Simulation summary

PBEsol on HSE06 geometries run on A-type La2O3, defect pair of Hf at the La position and Zr at the La position (Hf_La–Zr_La), charge +1, spin 1/2, about Cs symmetry, nucleus: La with 7 O at 2.36 to 2.79 Å, 6.49 Å from the atom with the most spin, mean of 2 alike (remark: this charge is never the stable one; the isotropic part lacks core polarization) finished: isotropic part of the ¹³⁹La hyperfine tensor = 15.4 MHz, lanthanum-139 axial hyperfine parameter b (with A∥ = a + 2b) = -0.27 MHz